First-principles data

At the ωB97M-V//ωB97X-D3(BJ) level, gaseous Pt(MeCp)HMe2 (name: hydridodimethyl(methylcyclopentadienyl)platinum) shows a C 2p character of the vertically ionized orbital of 62 %, a Pt 5d character of the vertically ionized orbital of 24 %, a H 1s character of the vertically ionized orbital of 12 % and a root-mean-square radius of the orbital emptied on vertical ionisation of 2.0 angstrom.

At the ωB97M-V//ωB97X-D3(BJ) level, gaseous Ti(CH2Ph)Cl3 (name: (benzyl)trichlorotitanium) shows a C 2p character of the vertically ionized orbital of 80 %, a Ti 3d character of the vertically ionized orbital of 11 %, a Cl 3p character of the vertically ionized orbital of 4 % and a root-mean-square radius of the orbital emptied on vertical ionisation of 2.3 angstrom.